Calculated properties

Calculations on Ba$_2$VWO$_6$ (Fm-3m, No. 225) with r2SCAN+U yield a maximum local moment m$_{max}$ of 1.58 μB, a J$_s$ of 0.00 T and a ferromagnetic stabilization energy relative to the lowest competing magnetic order of -24.9 meV per magnetic atom.
Calculations on Rb$_2$Co$_2$O$_5$ (Cmce, No. 64) with r2SCAN+U yield a maximum local moment m$_{max}$ of 2.79 μB, a J$_s$ of 0.00 T and a ferromagnetic stabilization energy relative to the lowest competing magnetic order of -498.8 meV per magnetic atom.
Calculations on MnAg$_7$O$_2$ (R-3m, No. 166) with r²SCAN yield a maximum local moment m$_{max}$ of 2.92 μB, a J$_s$ of 0.00 T, an absolute value of the spin polarization at E$_F$ of 0.0 % and a ferromagnetic stabilization energy relative to the lowest competing magnetic order of -46 meV per magnetic atom.
With GGA-PBE, we obtain for PaHf$_2$O$_6$ (P4$_2$/mnm, No. 136) a maximum local moment m$_{max}$ of 0.72 μB, a J$_s$ of 0.09 T, an absolute value of the spin polarization at E$_F$ of 99 % and a ferromagnetic stabilization energy relative to the lowest competing magnetic order of 4 meV per magnetic atom.
Calculations on RbCo$_2$F$_6$ (F-43m, No. 216) with r2SCAN+U yield a maximum local moment m$_{max}$ of 3.13 μB, a J$_s$ of 0.09 T and a ferromagnetic stabilization energy relative to the lowest competing magnetic order of -105.8 meV per magnetic atom.
With r²SCAN, we obtain for Pb$_2$Cu$_2$F$_{15}$ (P321, No. 150) a maximum local moment m$_{max}$ of 1.17 μB, a J$_s$ of 0.00 T, an absolute value of the spin polarization at E$_F$ of 0.0 % and a ferromagnetic stabilization energy relative to the lowest competing magnetic order of -84 meV per magnetic atom.
Calculations on ZrVI$_6$ (R3, No. 146) with r2SCAN+rVV10 yield a maximum local moment m$_{max}$ of 2.60 μB, a J$_s$ of 0.12 T and a ferromagnetic stabilization energy relative to the lowest competing magnetic order of 0.0 meV per magnetic atom.
Calculations on CsMoCl$_3$ (Cmcm, No. 63) with r2SCAN+U+rVV10 yield a maximum local moment m$_{max}$ of 2.77 μB, a J$_s$ of 0.00 T and a ferromagnetic stabilization energy relative to the lowest competing magnetic order of -147 meV per magnetic atom.
Calculations on LiTl$_2$VBr$_6$ (C2/m, No. 12) with r2SCAN+rVV10 yield a maximum local moment m$_{max}$ of 1.80 μB and a J$_s$ of 0.00 T.
With GGA-PBE, we obtain for MnCrTe$_2$ (Pmma, No. 51) a maximum local moment m$_{max}$ of 4.01 μB, a J$_s$ of 0.00 T, an absolute value of the spin polarization at E$_F$ of 0.0 % and a ferromagnetic stabilization energy relative to the lowest competing magnetic order of -15 meV per magnetic atom.
With r2SCAN+rVV10, we obtain for CrTiO$_3$ (R3c, No. 161) a maximum local moment m$_{max}$ of 2.19 μB, a J$_s$ of 0.47 T, an absolute value of the spin polarization at E$_F$ of 100 % and a ferromagnetic stabilization energy relative to the lowest competing magnetic order of 69 meV per magnetic atom.
With r2SCAN+U, we obtain for Rb2MnPdF6 (P4/mmm) a maximum local moment m$_{max}$ of 4.17 μB and a J$_s$ of 0.00 T.
Calculations on Li$_4$CuZnO$_4$ (Imm2, No. 44) with r²SCAN yield a maximum local moment m$_{max}$ of 0.64 μB, a J$_s$ of 0.00 T and a ferromagnetic stabilization energy relative to the lowest competing magnetic order of -5 meV per magnetic atom.
Calculations on MnAg$_2$Hg$_2$ (C2/m, No. 12) with r²SCAN yield a maximum local moment m$_{max}$ of 4.25 μB, a J$_s$ of 0.00 T, an absolute value of the spin polarization at E$_F$ of 0.0 % and a ferromagnetic stabilization energy relative to the lowest competing magnetic order of -26 meV per magnetic atom.
Calculations on RbKAgMgF$_6$ (P4mm, No. 99) with r²SCAN yield a maximum local moment m$_{max}$ of 0.28 μB, a J$_s$ of 0.00 T and a ferromagnetic stabilization energy relative to the lowest competing magnetic order of -17 meV per magnetic atom.
With GGA-PBE, we obtain for K$_3$CoS$_3$ (C2/m, No. 12) a maximum local moment m$_{max}$ of 2.39 μB, a J$_s$ of 0.00 T and a ferromagnetic stabilization energy relative to the lowest competing magnetic order of -35 meV per magnetic atom.